First-principles data

formula; space group; case; theory; remark; result
CsRbGe2Cl6; P4/mmm; -; DFT-PBE; -; hole mass (harmonic mean over directions) 0.065 m_e
monoclinic InGa4AlP6; Cm, no. 8; -; DFT-PBEsol; -; hole mass (harmonic mean over directions) 0.280 m_e
GeSb2Se2Te2; -; two-dimensional crystal; GLLB-SC; -; hole mass (harmonic mean over directions) 0.521 m_e
cubic potassium germanium iodide; -; -; DFT-PBEsol; doubtful: the gap is so narrow that the bands may be inverted; hole mass (harmonic mean over directions) 0.020 m_e
tetragonal Al4PSbAs2; I-4, no. 82; under biaxial strain of +2.4% in the (110) plane, other dimensions fixed; DFT-r2SCAN; -; "hole mass (harmonic mean over directions) 0.260 m_e; energy relative to the unstrained cell 14.55 meV/atom; mean in-plane stress, positive in tension 3.895 GPa"
KLuHf2Se6; Amm2; -; DFT-r2SCAN; -; hole mass (harmonic mean over directions) 0.721 m_e
cubic MgZnSc4O8; F-43m, no. 216; +2.4% axial strain in the [001] direction; DFT-r2SCAN; -; "hole mass (harmonic mean over directions) 1.204 m_e; energy relative to the unstrained cell 3.425 meV/atom; uniaxial stress, positive in tension 4.063 GPa"
tetragonal ZnHgS2; P-4m2, no. 115; at the lattice parameters of CdHgS2; PBE+D4; doubtful: the gap is so narrow that the bands may be inverted; hole mass (harmonic mean over directions) 0.097 m_e
orthorhombic lithium orthosilicate; Cmcm, no. 63; -; r²SCAN+D3(BJ); -; hole mass (harmonic mean over directions) 2.671 m_e
monoclinic Ga3AlB2N6; Cm, no. 8; at a pressure of 2.5 GPa; DFT (LDA); doubtful; hole mass (harmonic mean over directions) 0.708 m_e
Y2InGaO6; P-6m2; -; DFT-PBEsol; -; "hole mass (harmonic mean over directions) 1.150 m_e; shear modulus (Hill average) 64.42 GPa; Young's modulus (Hill average) 170.8 GPa; elastic constant C11 242.7 GPa; elastic constant C12 126.0 GPa"
tetragonal Ba3TiO5; I4/mcm, no. 140; -; DFT-PBE; doubtful; hole mass (harmonic mean over directions) 1.333 m_e